Simulation summary

rev-vdW-DF2 run on clean Si(001)-2×1, band of the Si-H stretch of SiH bonded to two Cl and Ge (one mode per cell) at the reacting site after the step SiH2Cl2(g) → SiHCl2* + H* (at the two atoms of one dimer (bare Si and bare Ge)), 2.4 nm² cell (remark: not checked against measurements; the product may have lower forms) finished: infrared intensity (per cell, field normal to the surface) = 0.3 km/mol
rev-vdW-DF2 run on α-cristobalite SiO2(101) with 4.9 single silanols per nm², band of the bend of OH bonded to two Hf (the higher in wavenumber of 2 such; one mode per cell) at the reacting site after the step Hf-O-H* + HfCl4 → Hf-O-HfCl3* + HCl (earlier: HfCl4 binds at O-H and loses Cl as HCl, then H2O replaces the grafted group's Cl with OH, releasing HCl (three times)), 1.6 nm² cell (remark: not checked against measurements; the product may have lower forms) finished: infrared intensity (per cell, field normal to the surface) = 47 km/mol